Calculated properties

Q: What does r2SCAN+rVV10 give for the etch step (*Si)2SiF2 + HCl(g) → (*Si)SiClF2 + *SiH (HCl breaking the Si-Si back bond; once the site has reacted with 1 HF) on Si(100) 2×1 with both atoms of every dimer bearing one H (lateral cell area of 1.18 nm²) (remark: not checked against measurements)?
A: The adsorption energy before reaction (negative if bound) is -0.21 eV and the reaction energy (from the separated reactants to the product) is -0.76 eV.

Q: What does one-shot HSE06 on r2SCAN+rVV10 orbitals and geometries give for a freestanding (110)-oriented tetragonal ZrO2 (P42/nmc) thin film with a thickness of 6 cation layers (top and bottom surfaces each with 2 H2O added per 26 Å², Miller indices of the 3.6 × 3.6 × 5.2 Å cell) (remark: not checked against measurements)?
A: The energy relative to the bulk monoclinic (P21/c) phase and free H2O at 0 K is 66.0 meV per cation and the energy of the crystal that it was cut from relative to the bulk monoclinic (P21/c) phase is 96.6 meV per cation.

Task: estimate the DFT (PBEsol) result for a cluster of 4 iridium atoms on the (101) face of α-cristobalite SiO2 bearing 4.9 NH2 groups per square nanometer (lowest-energy structure found, unreacted with the surface) (remark: the same calculation in r2SCAN+rVV10 missed its lab check; may include a change of the surface itself; rests on an intact structure that is metastable against reacting with the surface; the surface is metastable, as it has a lower form).
Answer: binding energy per atom against isolated adatoms (positive if bound) 1.11 eV, energy per atom relative to the bulk metal 3.46 eV, binding energy per atom against free atoms (positive if bound) 4.91 eV and energy to split into adsorbed clusters of 2 and 2 atoms 2.85 eV

Task: estimate the r2SCAN ΔSCF on r2SCAN+rVV10 geometries result for a Mo atom (bonded to 5 Cl, and to N of the surface) of intact adsorbed MoCl5 on clean (100) surface of TiN (coverage = 0.86/nm2) (remark: not checked against measurements; may be in another magnetic state; less sure for a transition metal in a compound).
Answer: core-level Mo 3d5/2 binding-energy shift (relative to Mo bonded to 6 C in gaseous hexacarbonylmolybdenum, after adding the adsorbate-free surface's work function) -3.92 eV, initial-state part of the Mo 3d5/2 shift (relative to Mo bonded to 6 C in gaseous hexacarbonylmolybdenum, after adding the adsorbate-free surface's work function) -0.48 eV and final-state (screening) part of the Mo 3d5/2 shift (relative to Mo bonded to 6 C in gaseous hexacarbonylmolybdenum, after adding the adsorbate-free surface's work function) -3.44 eV

Task: estimate the unimolecular rate theory on r2SCAN-D4//PBE0-D3(BJ) result for gaseous MoOCl2 (10 Pa partial pressure, N2 buffer gas at 100 Pa) (remark: the same calculation in ωB97M-V missed its lab check on main-group rates).
Answer: log10 of an upper bound on the total one-step unimolecular decomposition rate in s⁻¹ (100 °C) -46.4, log10 of an upper bound on the total one-step unimolecular decomposition rate in s⁻¹ (200 °C) -33.9, log10 of an upper bound on the total one-step unimolecular decomposition rate in s⁻¹ (300 °C) -25.8 and log10 of an upper bound on the total one-step unimolecular decomposition rate in s⁻¹ (400 °C) -20.2

Q: What does PBEsol + defect scattering theory give for interstitial O in Ru [P63/mmc]?
A: The residual resistivity in the dilute limit (averaged over directions) is 6.53 μΩ cm per at.%.

Q: What does DFT (PBEsol) give for randomly placed Al atoms on Ta sites in Ta [Im-3m] (12.0 for every 100 atomic sites of the perfect crystal)?
A: The root-mean-square displacement of the atoms from their lattice sites is 0.07 Å and the largest principal strain against the perfect crystal at equal volume (in any cell, uncertain by up to 2 points) is 0.7 %.

Q: What does scalar-relativistic r2SCAN give for a pair of neutral Sb and Xe atoms in vacuum (lowest electronic state found, positive when Xe carries the partial positive charge)?
A: The dipole moment (1.4 Å apart) is 3.46 D, the dipole moment (1.5 Å apart) is 3.62 D, the dipole moment (1.6 Å apart) is 3.74 D, the dipole moment (1.8 Å apart) is 3.86 D, the dipole moment (2 Å apart) is 3.83 D and the dipole moment (2.2 Å apart) is 3.69 D.

Q: What does transition-state theory on optB88-vdW//r2SCAN+rVV10 give for the reaction [C2H5O]* + HfCp2Me2 → Me* + [C2H5O]Hf(C5H5)2Me (HfCp2Me2 = bis(cyclopentadienyl)dimethylhafnium) at a full inhibitor layer of ethanol (bound by EtOH → C2H5O* + ½ H2; 6.7 per nm²), less one molecule per cell, on clean tungsten (110) surface (1.48 nm² surface unit cell, gas-phase pressure of 10 Pa) (remark: not checked against measurements; the reference layer relaxed to a lower form; the separated products may be too high; with estimated vibrations)?
A: The Arrhenius activation energy of desorption of the gaseous product (250 °C) is 1.31 eV and the log10 of the rate constant of desorption of the gaseous product in s⁻¹ (250 °C) is 8.7.

Task: estimate the scalar-relativistic r2SCAN result for a pair of neutral Be and Zr atoms in vacuum (lowest-energy electronic state found).
Answer: energy of the next electron configuration found above the lowest (0.1 Å apart) 0.15 eV, energy of the next electron configuration found above the lowest (0.15 Å apart) 0.04 eV, energy of the next electron configuration found above the lowest (0.2 Å apart) 0.13 eV, energy of the next electron configuration found above the lowest (0.25 Å apart) 0.06 eV, energy of the next electron configuration found above the lowest (0.3 Å apart) 0.83 eV and energy of the next electron configuration found above the lowest (0.35 Å apart) 0.83 eV

Task: estimate the LAK on r2SCAN geometries result for InGaZnO4 (R3m) with Si on 6.25% of the Zn sites (7.7×10²⁰ cm⁻³) (crystal with Ga and Zn in separate layers, periodic array of neutral dopants, at the undoped r2SCAN lattice, site symmetry m, no spin-orbit coupling) (remark: not checked against measurements).
Answer: number of free electrons per dopant 2

Task: estimate the r2SCAN meta-GGA result for an In atom (bonded to 5 O; 3.46 Å from the defect) at an O vacancy holding one H (charge +1; as H on metal; the missing O was bonded to 2 In and 2 Zn; nearest metals Zn at 1.7 Å, Zn at 2.0 Å, In at 2.1 Å, In at 3.0 Å and In at 3.5 Å) in a-InGaZnO4 model prepared by cooling at 270 K/ps (remark: such values missed their lab check, which had only other elements; a learned potential made the glass).
Answer: quadrupole coupling C_Q of ¹¹⁵In -224 MHz and field-gradient asymmetry η 0.78

Q: What does binary-encounter-Bethe (BEB) theory on Hartree-Fock orbitals with an ωB97M-V threshold give for gaseous InH(NH2) (name: amidohydridoindium) (remark: not checked against measurements)?
A: The peak total electron-impact ionization cross section is 7.33 Å² and the electron energy at the peak of the ionization cross section is 73 eV.

Q: What does B2GP-PLYP-D3(BJ)//ωB97X-D3(BJ) give for the gas-phase dissociation Si(SiCl3)Cl2 → Si(SiCl3)Cl + Cl (remark: not checked against measurements)?
A: The bond dissociation energy at 0 K is 3.46 eV.

Q: What does r2SCAN meta-GGA give for S on N's site at the intrinsic stacking fault on (111) in BN [F-43m] (in the q = +1 charge state) (remark: not checked against measurements)?
A: The segregation energy (on the site nearest the fault plane, negative if bound, from the side of the polar fault on which the guest's energy is lower) is -0.092 eV and the segregation energy (on the lowest site near the fault, negative if bound, from the side of the polar fault on which the guest's energy is lower) is -0.118 eV.

Task: estimate the PBEsol (partly with r2SCAN force constants) + T-matrix result for P on Zn's site in wurtzite ZnO [P63mc] (charge +3) (remark: not checked against measurements; the defect's scattering is probably a little low; a weak resonance can come from the cell's size).
Answer: resonant phonon-scattering frequency 2.0 THz